With r²SCAN, we obtain for Co16Si15As (space group Fm-3m) a K0 of 228 GPa.